compound & space group & system & functional & result \\
\hline
ordered KTaSe$_{1.5}$S$_{0.5}$ & P3m1 & - & MS-B86bl & ΔH$_{f}$ -0.9 eV atom⁻¹ \\
ordered Rb$_{0.5}$K$_{0.5}$HSO$_{3}$ & P1 & -1.5% strain applied along the [001] axis & HSE06 & cell parameter a 5.025 angstrom; b 5.865 angstrom; c-axis length 6.608 angstrom; density ρ 2.663 g/cc; average distance from each atom to its closest neighbor 1.544 angstrom; smallest first-neighbour distance of sulfur 1.479 angstrom \\
CuMg$_{4}$O$_{5}$ & Immm & - & r2SCAN & computed energy gap 0.0 eV \\
Ir2NiCuAl2 & P4mm & -3.6% uniaxial strain along [110] & HSE06 & computed energy gap 0.0 eV \\